## InAlPBi (space group R3m, #160)
DFT (PBEsol) results
remark: doubtful
mean density of states in a window of roughly ±0.2 eV centred on EF: 0.030 states/eV per atom

## galena (PbS) (space group Fm-3m, #225), (001) facet, slab thickness = 5.9 Å
DFT (r2SCAN) results
γ_surf: 0.1 J/m²

## TiVO4 (space group I-4m2, #119), (100) facet, slab thickness = 5.7 Å
DFT (PBE) results
work function Φ: 4.8 eV

## MgAl (space group P2/m, #10)
DFT (PBEsol) results
length of lattice vector a: 5.117 Å
cell parameter along the b axis: 2.979 Å
c lattice constant: 7.686 Å
lattice angle β of the conventional cell: 99.21 °

## AlNO4 (space group P2_1, #4), (100) facet, slab thickness = 11.6 Å
hybrid DFT (HSE06) results
calculated band-gap energy: 3.8 eV

## SrPd2As2 (space group P2/m, #10), Zn-on-Pd substitution, 1 out of 12
DFT (r2SCAN) results
length of lattice vector a: 4.252 Å
cell parameter along the b axis: 4.255 Å
c lattice constant: 5.656 Å
⟨d⟩ from the doped site to its 4 NNs: 2.587 Å
volume change per atom: 1.084 %

## GeSi7 (space group R3m, #160), Ga-on-Ge substitution, +1% (0001) biaxial strain ({111} of the parent cubic lattice), 1 out of 4 replaced
DFT (PBEsol) results
remark: doubtful: it includes the strain energy of another functional's geometry
substitution energy E_sub: 0.6 eV

## MnAuZn2 (space group P4/mmm), (110) surface, 7.8 Å film
PET-OMat-S (machine-learned potential) results
γ_surf: 1.1 J/m²

## GaS (space group R-3m, #166), 2D form, 1-layer slab
DFT (r2SCAN) results
E_vac − E_CBM: 3.5 eV

## Na3AgLi4S4 (space group P-43m, #215)
PBE+D3(BJ) results
shear sound speed (polycrystalline): 2.455 km/s
θD from the mean sound velocity: 311.7 K

## Hf2ZrTaSe8 (space group C2/m, #12)
PBE+D3(BJ) results
length of lattice vector a: 13.70 Å
cell parameter along the b axis: 3.638 Å
c lattice constant: 12.63 Å
ρ: 7.501 g/cm³
avg. NN distance rNN: 2.635 Å
lattice angle β of the conventional cell: 117.5 °

## cubic double perovskite Ba2MgReO6, neutral vacant Ba site, 30-atom simulation cell
DFT (PBE) results
remark: doubtful
mean density of states in a window of roughly ±0.4 eV centred on EF: 0.189 states/eV per atom
electron spin polarization in an energy window around EF: 4.88 %

## wurtzite AlSb (space group P6_3mc, #186), (11-20) facet, slab thickness = 10.9 Å
DFT (r2SCAN) results
E_vac − E_CBM: 3.8 eV
expt.: AlSb (zincblende, F-43m): electron affinity = 3.65 eV

## HfTi5N6 (space group C2/m)
DFT (LDA) results
cell volume per atom: 9 Å³/atom

## Ti8C5 (space group R-3m), neutral N interstitial, 26-atom cell
r2SCAN+D3(BJ) results
remark: doubtful: the average over energy may be far from the value at the Fermi level itself, and can even change the other way
mean density of states in a window of roughly ±0.4 eV centred on EF: 0.427 states/eV per atom

## WMoAl10 (space group P312, #149), neutral vacant Al site (site 3 of 5), 48-atom host supercell, chemical potentials taken from the elemental phases
DFT (PBE) results
remark: doubtful: it includes the strain energy of another functional's geometry
formation energy E_f: 1.9 eV

## MoSi2 (space group Fmmm), Nb substituting for Mo, under +0.75% of biaxial strain in the (110) plane, 1 in 9
DFT (PBE) results
substitution energy E_sub: 0.1 eV

## Na2CuTiS4 (space group P-6m2), Cl substituting for S (next to 3 Ti), 25% Cl
DFT (PBE) results
remark: doubtful: the cell isn't fully relaxed
mean density of states in a window of roughly ±0.4 eV centred on EF: 0.375 states/eV per atom

## LiSnNO (space group Pca2_1, #29)
DFT (PBE) results
remark: doubtful: it includes the strain energy of another functional's geometry
E_f: -0.9 eV per atom

## O3-type NaCrS2, (11-20) facet, slab thickness = 8.8 Å
BLYP results
magnetic moment per atom: 0.8 μ_B/atom

## Ca2GeO4 (space group P21/c), Cl substituting for O (site 2 of 4), 1 in 16
PW91 results
remark: doubtful: it includes the strain energy of another functional's geometry
substitution energy E_sub: 3.6 eV

## PtNiGe2 (space group P2_1/m, #11), (010) facet, slab thickness = 7.2 Å
PET-OMat-S (machine-learned potential) results
γ_surf: 1.1 J/m²

## α-Ta, (001) facet, slab thickness = 16.4 Å
DFT (PBEsol) results
γ_surf: 2.7 J/m²
expt.: Ta (bcc, Im-3m): mean surface energy = 2.9 J/m² (best value, extrapolated to 0 K)

## rock-salt ZnO, (001) facet, slab thickness = 6.5 Å
HSE06@PBE results
ionization potential: 6.6 eV
expt.: ZnO (P63mc): ionisation energy = 7.47 eV (valence band maximum relative to vacuum)